Within r2SCAN, orthorhombic ScZrAu6 [Pmm2] is found to have a density of electronic states at ε_F of 0.38 per eV per atom.

tetragonal ScCoNiSi2 [I-4m2] was studied in r2SCAN, where its density of electronic states at ε_F equals 0.42 per eV per atom.

Within r2SCAN, orthorhombic Ni2InP [Pmmn] is found to have a density of electronic states at ε_F of 0.39 per eV per atom.

Within r2SCAN, orthorhombic Sc2Pt3In5 [Cmc2_1] is found to have a density of electronic states at ε_F of 0.52 per eV per atom.

Within r2SCAN, UPt2Si2 [P4/nmm] is found to have a density of electronic states at ε_F of 0.48 per eV per atom.

orthorhombic Sc3MnB7 [Cmcm] was studied in r2SCAN, where its density of electronic states at ε_F equals 0.30 per eV per atom.

Within r2SCAN, tetragonal LaAgIn3 [I4mm] is found to have a density of electronic states at ε_F of 0.25 per eV per atom.

Within r2SCAN, monoclinic Ba2In2Sn2As [C2/m] is found to have a density of electronic states at ε_F of 0.22 per eV per atom.

orthorhombic HfAlB4 [Immm] was studied in r2SCAN, where its density of electronic states at ε_F equals 0.17 per eV per atom.

Within r2SCAN, monoclinic BaPt3Ge2 [C2/m] is found to have a density of electronic states at ε_F of 0.40 per eV per atom.

Cr23C6-type Fe23B6 [Fm-3m] was studied in r2SCAN, where its density of electronic states at ε_F equals 0.51 per eV per atom.

trigonal Ca2IrZn6 [P-3m1] was studied in r2SCAN, where its density of electronic states at ε_F equals 0.34 per eV per atom.

orthorhombic Hf6NbAl5 [Cmmm] was studied in r2SCAN, where its density of electronic states at ε_F equals 0.61 per eV per atom.

Within r2SCAN, PtSnSi [R-3m] is found to have a density of electronic states at ε_F of 0.35 per eV per atom.

trigonal La9Sn3C2 [P-3m1] was studied in r2SCAN, where its density of electronic states at ε_F equals 0.76 per eV per atom.

Within r²SCAN+rVV10, orthorhombic Ca5In2Bi6 [Pbam] is found to have a density of electronic states at ε_F of 0.17 per eV per atom.